Simulation summary

formula & symmetry & system & method & remark & result \\
\hline
reaction Co(CH3CH(CH3)NCHCNCH(CH3)CH3)(iPr-dad)* → Co(iPr-dad)* + CH3CH(CH3)NCHCNCH(CH3)CH3* on Co/Si-terminated CoSi(100) & - & iPr-dad: 1,4-diisopropyl-1,4-diazabutadiene & rev-vdW-DF2 & the saddle has no imaginary mode on a rigid slab; close to its periodic image, so may depend on the cell's size; the barrier may be too low, as DFT didn't follow the whole path & Co-N distance in the transition state (breaking bond) 2.77 Å; net Bader charge on the adsorbate in the transition state -1.85 e; zero-point correction to the forward barrier -0.03 eV \\
cubic tungsten & Im$\bar{3}$m & substitutional Os (OsW) & PBEsol + defect scattering theory & - & residual resistivity in the dilute limit 2.80 μΩ cm per at.% \\
amorphous phase of In-Ga-Zn-O with 2:2:1 cation stoichiometry & - & Zn atom (bonded to 4 O; 3.38 Å from the defect) at interstitial H (charge +1; as a hydroxyl; nearest metals Ga at 2.4 Å, In at 2.6 Å, In at 2.7 Å, In at 3.0 Å and Ga at 3.3 Å) & DFT (r2SCAN) & such values missed their lab check; a learned potential made the glass; includes a lasting rearrangement of the glass & quadrupole coupling C_Q of ⁶⁷Zn 14.2 MHz; field-gradient asymmetry η 0.78 \\
reaction Mo(N(CH3)2)4* → Mo(CH3NCH2)(N(CH3)2)3* + H* on Mo(110) precovered with 4.6 NH per nm² & - & lateral cell area: 1.75 nm² & RPBE//rev-vdW-DF2 & the reactant is unbound in this method, so this means little & activation barrier from the adsorbed reactant 0.44 eV \\
Si-Si scission by OH⁻(aq) (Si model cluster: SiH(SiH$_3$)$_2$-SiH$_3$) & - & 3 added explicit waters, c(etchant) = 1 mol/L, along the associative path & ωB97M-V/SMD//B3LYP-D4 & this method missed its lab check & Gibbs energy of the product complex relative to the separated reactants (25 °C) -62.5 kJ/mol \\
c-silicon & - & migration of the H interstitial, path: the lowest for long-range travel, charge -1 & DFT (PBEsol) & the same calculation in r2SCAN missed its lab check & migration volume (positive if pressure raises the barrier) -0.4 Å³; slope of the migration barrier with tensile biaxial strain in the (001) plane 3 meV/%; slope of the migration barrier with tensile strain under uniaxial stress along [110] (minimum over orientations) -30 meV/%; slope of the migration barrier with tensile strain under uniaxial stress along [110] (maximum over orientations) 32 meV/% \\
hexagonal LiPt$_3$B & P$\bar{6}$2m & relaxed using the r2SCAN functional & DFT (r2SCAN) & - & ballistic conductance per area (across the (0001) plane) 0.919 ×10¹⁵ S/m²; ballistic conductance per area (across the (10-10) plane) 0.349 ×10¹⁵ S/m²; ballistic conductance per area (across the (11-20) plane) 0.339 ×10¹⁵ S/m²; ballistic conductance per area (across the (10-11) plane) 0.870 ×10¹⁵ S/m² \\
Bi-substituted SiGe (F-43m, Ge-site dopant fraction 6.25%, dopant concentration 1.5×10²¹ cm⁻³) & - & non-SOC calculation, ordered alloy host at its undoped r2SCAN lattice constants, periodic neutral impurity array & HSE06 on r2SCAN geometries & not checked against measurements & shift on doping of the lowest level into which the conduction band edge splits -0.200 eV; spectral weight of the lowest level into which the conduction band edge splits 87 %; shift on doping of the second-lowest level into which the conduction band edge splits 0.355 eV; spectral weight of the second-lowest level into which the conduction band edge splits 10 % \\
gas-phase dissociative ionization e⁻ + HfCpH → HfH + Cp⁺ + 2 e⁻ & - & - & B2GP-PLYP-D3(BJ)//ωB97X-D3(BJ) & not checked against measurements; a ground state's spin is unsure; a structure keeps a stray imaginary mode & thermochemical threshold energy at 0 K 12.88 eV \\
the aqueous cleavage of the Sn-O bond of Sn(OH)3-OSn(OH)2CH3 (a cluster model of a tin-oxo resist) by HF2⁻ & - & 3 further explicit waters, etchant at 1 mol/L, an alternative to the lowest path found, a path on which the metal first binds the new group & r2SCAN-D4/SMD//B3LYP-D4 & this method missed its lab check; the metal has fewer neighbors than in many solids, so may react far more easily than its film; the metal may hold too few waters; ωB97M-V's barriers on metals are below measured ones; forms with a further bridge, which can be much lower, were left out & Gibbs energy barrier at 25 °C (largest rise from the reactants or any minimum reached first) 56.5 kJ/mol \\
second intermediate in the aqueous cleavage of the B-O bond of B(OH)2-OSi(OH)3 (a cluster model of borosilicate glass) by HF & - & 3 further explicit waters, etchant at 1 mol/L, associative path; at this point: adduct & B3LYP-D4/C-PCM & - & B-O distance (bond to the leaving group) 1.572 Å; B-F distance (new bond) 1.416 Å; angle between the new bond and the bond to the leaving group 104 degrees \\
reaction WHCl$_5$(g) + e⁻ → WHCl$_4$⁺(g) + Cl⁻(g) + e⁻ & - & - & PBE0-D3(BJ)//ωB97X-D3(BJ) & not checked against measurements & thermochemical threshold energy at 0 K 6.85 eV \\